Within r2SCAN+rVV10, P4/mbm V3B2(100) on P42/mnm GeO2(100), fit 2 is found to have a d_min (film–substrate) of 1.40 Å and an interface dipole of -2.06 eV. Within r2SCAN+rVV10 with HSE06 band edges, cubic zinc sulfide (110) grown on tetragonal lead titanate (100) is found to have a ΔE_v (ZnS relative to PbTiO3) of 0.568 eV and a ΔE_c (ZnS relative to PbTiO3) of 1.11 eV. Within r2SCAN+rVV10 with HSE06 band edges, β-Li3Sb(100) grown on orthorhombic GeAsSe(001) is found to have a ΔE_v (Li3Sb relative to GeAsSe) of 1.94 eV and a ΔE_c (Li3Sb relative to GeAsSe) of 0.695 eV. hexagonal zinc oxide (10-10) grown on monoclinic bismuth vanadate (11-1) was studied in r2SCAN+rVV10 with HSE06 band edges, where its ΔE_v (ZnO relative to BiVO4) equals -0.0818 eV and its ΔE_c (ZnO relative to BiVO4) equals -0.699 eV. Sc3InO (space group Pm-3m) was studied in DFT (r2SCAN), where its formation energy equals -1.61 eV atom⁻¹. Zn3Mn2O5 (space group No. 36) was studied in DFT (r2SCAN), where its shear modulus of elasticity equals 32 GPa and its elastic modulus (E) equals 89 GPa. trigonal silica(10-10) grown on tetragonal Ca3BN3(110) was studied in r2SCAN+rVV10 with HSE06 band edges, where its ΔE_v (SiO2 relative to Ca3BN3) equals -4.96 eV and its ΔE_c (SiO2 relative to Ca3BN3) equals 1.61 eV. Fm-3m RbF(100) on Fm-3m CsF(100) was studied in r2SCAN+rVV10, where its work of separation (WoS) equals 0.191 J/m², its d_min (film–substrate) equals 3.08 Å and its interface dipole equals 0.408 eV. orthorhombic disilicon dinitride oxide (110) contacted by β-Ta2N(10-10) was studied in r2SCAN+rVV10 with HSE06 band edges (remark: this method failed a lab check: a barrier's change between two metals on one substrate), where its electron barrier height equals 3.49 eV and its hole barrier height equals 3.16 eV. Hf5CuSn3 (space group No. 193) (partner: sapphire(0001)) was studied in DFT (r2SCAN), where its interfacial work of adhesion to the α-alumina (0001) surface, computed with r2SCAN equals 2.72 J/m². Within DFT (r2SCAN), amorphous alumina with a La3Pt metal gate (remark: a learned potential made the glass) is found to have a vacuum work function of the separated metal slab of 2.66 eV. The (10-16) surface of ZrTi2W2AlC4 (space group No. 194) was studied in DFT (r2SCAN), where its surface formation energy equals 2.49 J/m².